Simulation summary

[r²SCAN+rVV10] NbBr2Cl2(013) (Immm, no. 71): γ_surf = 0.14 J m-2
[r2SCAN] Ta3B2(101) (P4/mbm, no. 127): γ_surf = 3.70 J m-2
[r2SCAN] Mg3GeN3(2-1-13) (R-3, no. 148) (remark: perhaps lowered by a distortion): γ_surf = 1.13 J m-2
[r2SCAN] AlNi3O6(10-14) (R3, no. 146): γ_surf = 1.58 J m-2
[r2SCAN] CdGeAsP(012) (I2_12_12_1, no. 24): γ_surf = 0.66 J m-2
[r2SCAN] Al3MgNa(001) (I-4m2, no. 119): γ_surf = 0.49 J m-2
[r2SCAN] Ba2Si5N8(101) (Pmn2_1, no. 31) (remark: perhaps lowered by a distortion): γ_surf = 1.78 J m-2
[r²SCAN+rVV10] Mg2CaH6(102) (P4/mmm, no. 123): γ_surf = 0.70 J m-2
[r2SCAN] Sc6Se2S(001) (P2_1/c, no. 14): γ_surf = 1.09 J m-2
[r2SCAN] TaFeCa2O6(10-1) (P2_1/m, no. 11): γ_surf = 1.06 J m-2
[r2SCAN] Ho2RuZn3 (R-3m), (10-11) surface: γ_surf = 1.42 J m-2
[r2SCAN] RuLiO3(01-15) (R3c, no. 161) (remark: may be polar): γ_surf = 1.22 J m-2
[r2SCAN] TaNiP2 (Pnma), (001) surface, no spin: γ_surf = 1.52 J m-2
[r2SCAN] ordered Mg0.75Zn0.25O(100) (Pmn2_1, no. 31): γ_surf = 1.46 J m-2
[r2SCAN] CuAlGeS4 (I-4), (100) surface (remark: may be polar): γ_surf = 1.06 J m-2
[r2SCAN] Fe2ZnCu6Ge3S12(112) (I-4, no. 82) (remark: perhaps lowered by a distortion): γ_surf = 0.58 J m-2
[r2SCAN] SnMgHo(001) (I4/mmm, no. 139): γ_surf = 0.84 J m-2
[r2SCAN] CdSb2S4 (C2/m), (001) surface: γ_surf = 0.07 J m-2
[r2SCAN] Sn3Hg3Th2(111) (Pmmm, no. 47): γ_surf = 0.85 J m-2
[r2SCAN] Al5Y9S21(10-11) (R3, no. 146): γ_surf = 0.79 J m-2
[r2SCAN] In2Li7(0001) (P-3m1, no. 164): γ_surf = 0.56 J m-2
[r2SCAN] L12 InNi3(211): γ_surf = 1.72 J m-2
[LDA] Ni4Sr3Li3N4(100) (Immm, no. 71), without spin polarization: γ_surf = 1.03 J m-2
[r²SCAN+rVV10] orthorhombic GeS2(111): γ_surf = 0.27 J m-2